DFT results

With PBE+U, we obtain for GdPr2Ni9 (R-3m) an a of 5.014 angstrom and a unit cell dimension c of 24.84 angstrom.
With PBEsol, we obtain for ordered W0.75Mo0.25Se3 (P4) a theoretical density of 5.853 g/cm3, an average distance from each atom to its closest neighbor of 2.343 angstrom, an a of 6.163 angstrom, a unit cell dimension c of 11.92 angstrom and a mean radius of the first coordination shell around the selenium site of 2.406 angstrom.